{"formula": "C3Co3Fe14Nd2", "sg": "R-3m, rhombohedral", "xc": "r2SCAN", "remark": "4f moments left out", "total magnetic moment per atom [μ_B/atom]": 1.90}
{"formula": "IrSi2V5", "sg": "Pm, monoclinic", "xc": "r2SCAN", "total magnetic moment per atom [μ_B/atom]": 0.00}
{"formula": "N2TaU", "sg": "P6_3/mmc, hexagonal", "xc": "r2SCAN", "total magnetic moment per atom [μ_B/atom]": 0.00}
{"formula": "LuN5U4", "sg": "I4/mmm, tetragonal", "xc": "r2SCAN", "remark": "the magnetic order is undecided", "total magnetic moment per atom [μ_B/atom]": 0.00}
{"formula": "BaIn2O4", "sg": "Fd-3m, cubic", "xc": "r2SCAN+rVV10", "total magnetic moment per atom [μ_B/atom]": 0.00}
{"formula": "KCuF5", "sg": "P4/nmm", "xc": "r2SCAN", "total magnetic moment per atom [μ_B/atom]": 0.00}
{"formula": "C2FeSc", "sg": "P4/nmm, tetragonal", "xc": "r2SCAN", "total magnetic moment per atom [μ_B/atom]": 0.00}
{"formula": "CaLa4Si3O13", "sg": "P63", "xc": "r2SCAN", "total magnetic moment per atom [μ_B/atom]": 0.00}
{"formula": "BeAl2GeO6", "sg": "Pmn21", "xc": "r2SCAN", "total magnetic moment per atom [μ_B/atom]": 0.00}
{"formula": "EuO3P", "sg": "P312, trigonal", "xc": "r2SCAN+rVV10", "total magnetic moment per atom [μ_B/atom]": 1.40}
{"formula": "full-Heusler AlFe2Ta", "sg": "Fm-3m, cubic", "xc": "PBE", "total magnetic moment per atom [μ_B/atom]": 0.00}
{"formula": "Fe3LaNi2", "sg": "P6/mmm, hexagonal", "xc": "r2SCAN", "total magnetic moment per atom [μ_B/atom]": 1.44}